crystal & space group & functional & result \\
\hline
CsF3Y & No. 221 & r²SCAN & heat of formation -3.26 eV atom⁻¹ \\
Lu2Zr2BS3 & P-3m1 & GGA-PBE & shear modulus 78.8 GPa; Young's modulus of elasticity 193 GPa \\
V6GaSb & Pm-3 & r²SCAN & heat of formation -0.23 eV atom⁻¹ \\
BaN2Zr & No. 129 & GGA-PBE & calculated density 5.78 g/cm^3; energy relative to competing phases -126 meV/atom; energy of cohesion 5.95 eV atom⁻¹ \\
selenium dioxide & No. 57 & r²SCAN+rVV10 & shear modulus 21 GPa; Young's modulus of elasticity 52 GPa \\
CdClInO2 & No. 164 & rev-vdW-DF2 & E_exf per unit area 13.5 meV/Å²; monolayer electron affinity 7.67 eV \\
calcite-type gallium borate & No. 167 & r²SCAN & shear modulus 117 GPa; Young's modulus of elasticity 297 GPa \\
Sc2TiPdPt4 & P4/mmm & GGA-PBE & V/N 16.4 Å3/atom \\
NaFeN & P4/nmm & r²SCAN & calculated density 4.31 g/cm^3; energy of cohesion 3.50 eV atom⁻¹; DOS at the Fermi level 0.09 per eV per atom \\
FLiBe & No. 121 & HSEsol & magnetic moment per atom 0.00 Bohr magnetons per atom \\
In4GaP5 & P21 & r²SCAN & V/N 24.5 Å3/atom \\
BeNa2O12Si5 & No. 5 & r²SCAN & magnetic moment per atom 0.00 Bohr magnetons per atom \\